Computed values

When an isolated Mn impurity in Cu$_3$AsS$_4$ (P$\bar{4}$3m, #215) is calculated with r²SCAN (remark: it replaces As), the ΔH$_{soln}$ (at solute saturation) is -0.05 eV, the volume difference relative to the pure host is -2.5 Å³ per solute atom and the magnetic moment of the solute atom is 3.7 μ_B.

When the point defect Li$_{\mathrm{Ca}}$ in Zn$_3$Ca$_3$Te$_2$O$_{12}$ garnet is calculated with r2SCAN with HSE06 band edges (remark: further charges may be stable), the spectral width of the emission at T = 300 K (e⁻ capture, initial q = 0) is 0.65 eV.

We ran HSE06 on the point defect V$_{\mathrm{Cd}}$ in Cd$_2$HgSeS$_2$ (Cmc2$_1$, #36) (remark: further charges may be stable) and found that its (2+/4+) CTL above the VBM is 0.05 eV, its (2+/4+) CTL below the CBM is 1.34 eV, its (0/2+) CTL above the VBM is 0.67 eV, its (0/2+) CTL below the CBM is 0.73 eV, its (2-/0) CTL above the VBM is 0.86 eV and its (2-/0) CTL below the CBM is 0.53 eV.

When the point defect O$_{\mathrm{P}}$ in CoP$_2$ (P2$_1$/c, #14) (Wyck. 4e, frac. coords [0.34, 0.63, 0.13]) is calculated with r2SCAN with HSE06 band edges, the (0/+) CTL above the VBM is 0.54 eV and the (0/+) CTL below the CBM is 0.23 eV.

When the point defect Te$_{\mathrm{Hg}}$ in Zn$_2$HgTe$_3$ (Cc, #9) is calculated with r2SCAN+rVV10 with HSE06 band edges, the spectral width of the emission at T = 300 K (e⁻ capture, initial q = +1) is 0.32 eV.

When the (10$\bar{1}$1) surface of Cu$_6$Ge (R$\bar{3}$m, #166) (top layer Cu, then Cu, Cu and Ge) is calculated with r²SCAN, the surface energy γ is 1.48 J m-2.

When F$_{\mathrm{O}}$–Si$_{\mathrm{Ge}}$ in quartz-type GeO$_2$ is calculated with r²SCAN (remark: F_O–Si_Ge(-1) has rearranged away from the named sites), the binding energy E$_b$ for F$_{\mathrm{O}}^{-}$ + Si$_{\mathrm{Ge}}^{0}$ → (F$_{\mathrm{O}}$-Si$_{\mathrm{Ge}}$)$^{-}$ (positive = bound) is -0.38 eV.

When the point defect N$_{\mathrm{Se}}$ in ordered ZnTe$_{0.5}$Se$_{0.5}$ (P3m1, #156) (in the growth environment that most promotes this defect) is calculated with r2SCAN+rVV10 with HSE06 band edges, the formation energy for E$_F$ in the middle of the band gap is 1.66 eV.